Compound	Space group	Theory	Theoretical band gap [eV]
ordered MgSe0.5Te0.5	R3m	DD-PBE0	3.04